At the r2SCAN+rVV10 level, a gain peak (mostly the rock of CH3 bonded to N; the 3rd highest in wavenumber of 3 such) in the infrared difference spectrum (after less before, reacting groups only, field normal to the surface, 20 cm-1 line width) of the step SiMe3(NMe2) → SiMe3* + NMe2* on (-111)-oriented monoclinic ZrO2 with a bare surface (in-plane cell area of 1.3 nm²) (remark: not checked against measurements; the product may have lower forms) shows an IR intensity increase ΔI per cell, as one line of the same peak height of 1.3 km/mol.
At the r2SCAN+rVV10 level, a gain peak (mostly the O-H stretch of OH bonded to two Al) in the infrared difference spectrum (after less before, reacting groups only, field normal to the surface, 20 cm-1 line width) of the step O-H* + (O)2MoF4* → (O)3MoF3* + HF (earlier: MoF6 binds at O-H and loses F as HF, then the grafted group loses F as HF to another O-H) on hydroxylated α-Al2O3(0001) (15.3 bridging OH/nm²) (in-plane cell area of 1.4 nm²) (remark: not checked against measurements; the product may have lower forms) shows an IR intensity increase ΔI per cell, as one line of the same peak height of 14 km/mol.
At the r2SCAN+rVV10 level, a gain peak (mostly the umbrella of CH3 bonded to Al) in the infrared difference spectrum (after less before, reacting groups only, field normal to the surface, 20 cm-1 line width) of the step AlHMe2 → AlMe2* + H* on clean Mo(110) (in-plane cell area of 1.1 nm²) (remark: not checked against measurements; the product may have lower forms) shows an IR intensity increase ΔI per cell, as one line of the same peak height of 3.9 km/mol.
At the r2SCAN+rVV10 level, a gain peak (mostly the symmetric Ge-H stretch of GeH2 bonded to two Ge) in the infrared difference spectrum (after less before, reacting groups only, field normal to the surface, 20 cm-1 line width) of the step Ge2H6(g) → Ge2H5* + H* (at the two atoms of one dimer (bare Ge and bare Ge)) on clean Si(001)-2×1 (2.4 nm² cell) (remark: not checked against measurements; the product may have lower forms) shows an IR intensity increase ΔI per cell, as one line of the same peak height of 18 km/mol.
According to r2SCAN+rVV10, a gain peak (mostly the bend of OH bonded to Hf and Si) in the infrared difference spectrum (after less before, reacting groups only, field normal to the surface, 20 cm-1 line width) of the step O-HfBr3* + H → O-HfBr2* + HBr (earlier: HfBr4 binds at O-H and loses Br as HBr) on α-cristobalite SiO2(101) slab bearing 4.9 single silanols (≡Si-OH) per square nanometer of surface (in-plane cell area of 1.6 nm²) (remark: not checked against measurements; the product may have lower forms) has an IR intensity increase ΔI per cell, as one line of the same peak height of 120 km/mol.
According to r2SCAN+rVV10, a gain peak (mostly the N-H stretch of NH bonded to three Ru) in the infrared difference spectrum (after less before, reacting groups only, field normal to the surface, 20 cm-1 line width) of the step NH2* → NH* + H* (earlier: NH2 is adsorbed alone) on clean Ru(0001) (in-plane cell area of 1.0 nm²) (remark: not checked against measurements; the product may have lower forms) has an IR intensity increase ΔI per cell, as one line of the same peak height of 24 km/mol.
According to r2SCAN+rVV10, a gain peak (mostly the C-H stretch of CH bonded to two C and Ru) in the infrared difference spectrum (after less before, reacting groups only, field normal to the surface, 20 cm-1 line width) of the step RuCp2 → Ru(C5H5)* + C5H5* on clean W(110) (in-plane cell area of 1.1 nm²) (remark: not checked against measurements; the product may have lower forms) has an IR intensity increase ΔI per cell, as one line of the same peak height of 2.1 km/mol.
At the r2SCAN+rVV10 level, a gain peak (mostly the symmetric C-H stretch of CH2 bonded to two C) in the infrared difference spectrum (after less before, reacting groups only, field normal to the surface, 20 cm-1 line width) of the step O-H* + Ru(EtCp)(dmpd) → O-Ru(EtCp)* + Hdmpd (dmpd = 2,4-dimethylpentadienyl) on hydroxylated m-HfO2(-111) surface (OH coverage: 2.3 nm⁻² terminal, 2.3 nm⁻² bridging) (in-plane cell area of 1.3 nm²) (remark: not checked against measurements; the product may have lower forms) shows an IR intensity increase ΔI per cell, as one line of the same peak height of 18 km/mol.
At the r2SCAN+rVV10 level, a gain peak (mostly the O-H stretch of hydrogen-bonded OH bonded to Ga and In; the lower in wavenumber of 2 such) in the infrared difference spectrum (after less before, reacting groups only, field normal to the surface, 20 cm-1 line width) of the step O-H* + MoO2Cl2 → O-MoO2Cl* + HCl on amorphous InGaZnO4 surface with 6.9 OH groups per nm² (in-plane cell area of 1.2 nm²) (remark: not checked against measurements; one small patch, and a learned potential made the glass; the product may have lower forms) shows an IR intensity increase ΔI per cell, as one line of the same peak height of 17 km/mol.
At the r2SCAN+rVV10 level, a gain peak (mostly the rock of CH3 bonded to N; the 3rd highest in wavenumber of 3 such) in the infrared difference spectrum (after less before, reacting groups only, field normal to the surface, 20 cm-1 line width) of the step Hf(NMe2)4 → Hf(NMe2)3* + NMe2* on bare Al(111) (1.1 nm² cell) (remark: not checked against measurements; the product may have lower forms) shows an IR intensity increase ΔI per cell, as one line of the same peak height of 1.1 km/mol.
According to r2SCAN+rVV10, a gain peak (mostly the C-H stretch of CH3 bonded to N; the 3rd highest in wavenumber of 3 such) in the infrared difference spectrum (after less before, reacting groups only, field normal to the surface, 20 cm-1 line width) of the step SiMe3(NMe2) → SiMe3* + NMe2* on pristine MgO(100) (in-plane cell area of 1.4 nm²) (remark: not checked against measurements; the product may have lower forms) has an IR intensity increase ΔI per cell, as one line of the same peak height of 58 km/mol.
According to r2SCAN+rVV10, a gain peak (mostly the scissor of NH2 bonded to Hf and N) in the infrared difference spectrum (after less before, reacting groups only, field normal to the surface, 20 cm-1 line width) of the step N-HfCl3* + N2H4 → N-HfCl2(NHNH2)* + HCl (earlier: HfCl4 binds at N-H and loses Cl as HCl) on β-Si3N4(0001) functionalized with NH2 at 6.0/nm² and NH at 6.0/nm² (in-plane cell area of 1.5 nm²) (remark: not checked against measurements; the product may have lower forms) has an IR intensity increase ΔI per cell, as one line of the same peak height of 7.3 km/mol.